DFT results

PBE+U gives MnCoSiO4 (space group Pnma) a highest spin moment of any atom of 4.620 μB.

PBE gives an isolated sheet of ordered In0.5Ga0.5Se (uniaxially strained by +1.6% along a shortest lattice vector) (remark: doubtful) an IP of 5.82 eV.

vdW-DF-cx gives P-aurous bromide (-4.5% [100] uniaxial strain, lateral dimensions fixed) a calculated band-gap energy of 1.30 eV.

revPBE+D3(BJ) predicts that willemite-II trisilicon tetranitride (remark: doubtful: it includes the strain energy of another functional's geometry) has a ΔE relative to P31c of 50.91 meV/atom.

PBEsol gives HfO2 (space group P42/nmc) (at 8 GPa) a CBM effective mass of 0.82 m₀.

PBEsol predicts that PdNiGe2 (space group Pmn2_1) (biaxially strained by -2.4% in the (001) plane) has a lattice constant a of 3.434 Å, a cell parameter along the b axis of 5.404 Å, a cell length c of 6.164 Å, a density ρ of 9.012 g/cm3, an avg. NN distance rNN of 2.398 Å and a minimum distance from Ge to its nearest neighbors of 2.384 Å.

PBE gives TlReS4 (space group I4_1/amd) (external pressure of 1 GPa) a hole eff. mass (directional harmonic avg.) of 0.678 m₀.

LDA gives InAgO (space group Cmme) (remark: doubtful: it relaxed to a cell whose proportions differ from the given one's by over 8%) a volume per atom of 16.9 A^3/atom.

PBEsol gives Cu2CdSiSe4 (space group I-4) (uniaxially strained by +1% along [001]) a lattice constant a of 5.585 Å, a cell length c of 11.35 Å, a density ρ of 5.471 g/cm3, an avg. NN distance rNN of 2.380 Å, a minimum distance from Cu to its nearest neighbors of 2.386 Å and a longest center-to-vertex distance in the Cu coordination polyhedron of 2.421 Å.

PBEsol predicts that InCu7O4 (space group C2/m) (remark: without LO-TO splitting) has a maximum zone-center phonon frequency (no LO-TO splitting) of 655 cm^-1.

PBE gives NbSnS4 (space group Cmmm) (remark: doubtful: it includes the strain energy of another functional's geometry) a ΔHf of -0.54 eV atom⁻¹.

PBEsol predicts that an isolated sheet of InSbSe2Te (remark: doubtful) has an IP of 5.58 eV.

PBEsol predicts that V2TaMoP4 (space group P-6m2) has a N(E) within ~0.4 eV of EF of 0.414 states/eV per atom.

PBEsol gives KLiMn2O4 (space group Pmm2) (remark: doubtful) a CBM effective mass of 3.22 m₀.

PBE predicts that W2SiC (space group P4/mmm) (same cell size and shape as Ta2SiC) has an elastic stiffness constant C13 of 96.11 GPa, an elastic stiffness constant C33 of 358.0 GPa, an elastic stiffness constant C44 of 34.44 GPa, an isotropic Poisson ratio (VRH) of 0.350, a speed of sound (longitudinal, polycrystalline) of 4.659 km s⁻¹ and a speed of sound (shear waves, polycrystal) of 2.236 km s⁻¹.

r2SCAN+rVV10 predicts that Y2Bi2AsCl (space group P3m1) has a volume per atom of 29.9 A^3/atom.

HSE06@PBE predicts that ordered Sb2Se0.5Te2.5 (space group P1) (biaxially strained by +3% in the (100) plane) has a calculated Eg (direct) of 0.455 eV.

PBE+D3(BJ) predicts that cubic barium dichloride has a ΔHf of -2.75 eV atom⁻¹. Experiment gives BaCl2 (Pnma) a formation enthalpy of -855.2 kJ/mol (single crystal, 298.15 K).

PBE predicts that Fe8Co7Ni (space group P4/mmm) (biaxially strained by -2% in the (001) plane) (remark: doubtful) has an elastic strain energy of 5.562 meV/atom.

MACE-MPA-0 (machine-learned potential) predicts that Ag2Cu3NiSn2 (space group Pm) has a lowest zone-center optical phonon frequency (negative if imaginary) of 70.98 cm^-1.

PBE gives MgSnO3 (magnesium metastannate) (space group Pm-3m) a volume per atom of 13.0 A^3/atom.

r2SCAN predicts that rock salt hafnium(III) nitride (space group Fm-3m) has a N(E) within ~0.2 eV of EF of 0.301 states/eV per atom and a ⟨vF⟩ of 10.99 10⁵ m/s.

vdW-DF-cx predicts that Ba2ZrPbO6 (space group P4/mmm) has a volume per atom of 15.4 A^3/atom.

PBE predicts that TmCo2C (space group P6_222) has a ΔHf of -0.28 eV atom⁻¹.

PET-OMat-S (machine-learned potential) gives Sc4IrPtGa2 (space group R-3m) (+0.8% biaxial strain in the (0001) plane) a volume per atom of 18.4 A^3/atom.

RPBE predicts that an isolated sheet of PtZrTiS6 (biaxial strain ε∥ = +1.5%) has a CBM effective mass of 1.24 m₀.

rSCAN predicts that Ga2Al2P3As (space group Pm) ((100) in-plane biaxial strain of +3.6%, no out-of-plane cell relaxation) has a CBM effective mass of 0.12 m₀.

PBEsol predicts that CoCuGe2 (space group Pmn2_1) (biaxially strained by +0.5% in the (100) plane) has a longest center-to-vertex distance in the Ge coordination polyhedron of 2.837 Å and an out-of-plane strain normal to (100) of -0.647 %.

LDA gives TiVO4 (space group I-4m2) ((110) in-plane biaxial strain of -3%, no out-of-plane cell relaxation) a net magnetization of 0.14 μ_B/atom.

MACE-MPA-0 (machine-learned potential) predicts that Pd4Ni3 (space group R-3m) ((0001) in-plane biaxial strain of +3%, no out-of-plane cell relaxation) has an elastic strain energy of 26.40 meV/atom and an average in-plane stress (tensile positive) of 9.292 GPa.

PBEsol gives YCr5Fe7 (space group Imm2) a volume per atom of 11.9 A^3/atom.

LDA gives YSc2Al2N5 (space group Imm2) a density ρ of 4.753 g/cm3, an avg. NN distance rNN of 2.116 Å, a lattice constant a of 3.065 Å, a cell parameter along the b axis of 4.482 Å, a cell length c of 15.40 Å and a mean distance d_avg of the 6 nearest atoms from the Al site of 2.153 Å.